Computed values

## Nb3AuZn in I4mm, (110) surface
r2SCAN results
work function φ: 4.52 eV

## SrCaSi in Pnma, (100) surface
r2SCAN+rVV10 results
ionization potential (IP): 2.29 eV

## weberite calcium pyroantimonate
Slack's formula on r2SCAN+U's elastic constants results
lattice thermal conductivity estimated with the Slack equation at 300 K: 13.3 W m-1 K-1

## Cu5O2(AsO4)2 in P-1, element: Cu
PBEsol+U+V results
average Hubbard interaction ⟨U⟩ by the linear-response (LR) method: 9.21 eV
average intersite interaction V with the ligands from linear-response theory: 1.03 eV
d character of the VBM (PBEsol+U+V): 12 %